Formula & Space group & Case & Method & Remark & Result \\
\hline
Ba3WO6 (tribarium tungstate) & R-3 & - & r²SCAN+rVV10 & doubtful: it includes the strain energy of another functional's geometry & heat of formation -2.93 eV/atom \\
AlCo2Si(1 1 0) & P4/mmm & 3.8 Å film & DFT-r2SCAN & doubtful & γ_surf 1.92 J m⁻² \\
Ni7Pd & Fm-3m & neutral missing Ni atom (next to 12 Ni), 32-atom cell & PBEsol+DMFT & - & maximum long-time d-shell magnetic moment in the paramagnetic phase 0.425 μB; maximum equal-time d-shell moment 1.046 μB \\
Hf3ZrS7Se & P3m1 & P substituting for S (site 1 of 7), 1 in 28 & r²SCAN+D3(BJ) & - & length of lattice vector a 3.656 Å; cell length c 23.44 Å; mean distance between the dopant and its 3 nearest neighbours 2.575 Å; volume change per atom -0.814 % \\
Li2PbGeCl6 & R3 & neutral Ge-on-Cl antisite (site 2 of 2), 40-atom cell & BEEF-vdW & - & M_tot per cell 0.999 μB; maximum site-projected spin moment 0.306 μB \\
Co3Fe5NiPt & P4mm & - & DFT-r2SCAN & - & length of lattice vector a 2.783 Å; cell length c 15.43 Å; density 9.861 g/cm3; mean nearest-neighbour distance 2.476 Å; shortest interatomic contact 2.438 Å \\
Na2ThF6 & P321 & (10-10) surface, 20.7 Å film & HISS & - & E_vac − E_CBM 0.71 eV \\
Sr3LaAg2Zn2 & Cm & - & PET-MAD-S 1.6 (machine-learned potential) & - & VRH shear modulus G 15.16 GPa; VRH-averaged elastic modulus E 39.50 GPa; frequency of the highest optical mode at Γ in the computed cell 138.4 cm^-1; mixing energy relative to Sr2AgZn and La2AgZn in the Amm2 structure 10.87 meV per atom; Voigt-Reuss-Hill Poisson ratio ν_VRH 0.303; aggregate compressional wave velocity V_P 3.219 km/s \\
AlCu2Se4Zn & I-42m & Ga on the Al site, 1 in 4 & DFT-r2SCAN & - & length of lattice vector a 5.516 Å; cell length c 11.36 Å; mean distance between the dopant and its 4 nearest neighbours 2.424 Å; volume change per atom 0.069 % \\
CoNi4Pt4 & I4/mmm & - & DFT-PBEsol & - & mean atomic volume 12.7 Å³/atom \\
ScZnSn & Pnma & (001) surface, 12.3 Å film & DFT-PBEsol & - & density of states N(E) averaged over approximately E_F ± 0.2 eV 0.537 states/eV per atom \\
Cd3Se3TeZn & R3m & As on the Te site, 1 in 4 & DFT-r2SCAN & - & substitution energy E_sub 1.64 eV \\
AuCMn2(11-20) & R-3m & 5.8 Å film & DFT-HSE06 & - & calculated E_g 0.00 eV \\
CdHg2MgTe4 & R3m & - & DFT-HSE06 & - & length of lattice vector a 4.630 Å; cell length c 45.18 Å; density 6.226 g/cm3; mean nearest-neighbour distance 2.825 Å; shortest interatomic contact 2.804 Å \\
CdFe2Mn & P4/mmm & Mg on the Mn site, 1 in 8 & DFT-r2SCAN & - & length of lattice vector a 3.824 Å; cell length c 4.054 Å; mean distance between the dopant and its 12 nearest neighbours 2.800 Å; volume change per atom 0.877 % \\
Al3N8Sc5 & R-3m & - & MACE-MPA-0 (machine-learned potential) & - & heat of formation -1.64 eV/atom \\